Crystal, Space group, Functional, Formation energy [eV/atom]
tetragonal Y₃Si₆N₁₁, P4bm, DFT-r2SCAN, -1.53
tetragonal Be₄ZnTe₅, I4̄, DFT-HSE06, -0.51
cubic Al₈Co₁₆Mn₇Y, Fm3̄m, DFT-r2SCAN, -0.30
tetragonal NbRu₂Ge, I4/mmm, DFT-r2SCAN, -0.37